r2SCAN+rVV10 predicts that monoclinic aluminum chloride AlCl4 in C2/m has a m*$_h$ (∥ [10$\bar{1}$]) of 3.9 m0 and a hole mass along an axis tilted 24° from [101] of 38 m0.
r2SCAN+rVV10 gives ZrCs$_2$Br$_5$Cl in #107 an electron effective mass for density of states calculations of 3.5 m0, an effective density of states for electrons at T = 300 K of 1.6e+20 cm^-3, an energy separation to the next conduction band of 0.01 eV, a m$_h$ of 1.5 m0, a m$_h$* (DOS) of 3.2 m0 and a valence-band effective DOS at 300 K of 1.4e+20 cm^-3.
DFT-r2SCAN gives AgZr$_4$Sc$_5$ in #123 a magnetic moment per atom of 0.01 μB/atom.
DFT-r2SCAN gives Mg$_4$Ca$_5$ in #139 an imaginary part of the dielectric constant due to interband transitions at 3 eV of 3.8 and an imaginary part of the dielectric constant due to interband transitions at 5 eV of 2.3.